Calculated properties

| crystal | system | method | remark | frequency of the lowest of three localized Cl vibrations with the host held fixed [cm-1] | rigid-host ν_vib(Cl) for the middle of the three modes [cm-1] | ν_max of the three Cl modes (host fixed) [cm-1] |
|---|---|---|---|---|---|---|
| one chlorine atom introduced into the amorphous Ti42Si8N50 structure | in one cell, at the most stable site, with nearby atoms Ti 2.45, Ti 2.47, Ti 2.49, N 2.73, N 2.75, N 2.77, Ti 3.01 Å away | r2SCAN | a most stable site has a host atom moved to another place, and a lower one may have been missed; a learned potential made the glass | 211 | 261 | 320 |